formula, case, method, remark, "Zn 1s binding energy shift without final-state effects, relative to the Zn average in the defect-free film [eV]", initial-state ΔBE(Zn 1s) vs. the same atom without the defect [eV]
amorphous InGaZnO4 cooled from the melt at 3 K/ps, "Zn atom (bonded to 4 O; 3.64 Å from the defect) at interstitial H (charge -1; as a hydroxyl; nearest metals Ga at 2.4 Å, Ga at 2.4 Å, Zn at 2.5 Å, In at 3.1 Å and In at 3.2 Å)", r²SCAN, "not checked against measurements; a learned potential made the glass; metals trap two of the electrons, and in HSE06 such forms are almost never as stable as charge +1; includes a lasting rearrangement of the glass; without the cell's charged background, about 0.2 eV higher per unit of positive charge; with the core hole its sign may differ", 0.07, 0.10